Computed values

1. AuMg<sub>2</sub> (space group Pnma), neutral Vac<sub>Mg</sub> center (site 2 of 2), magnesium-rich, 24 atoms/cell: DFT (PBEsol) E<sub>form</sub> 1.3 eV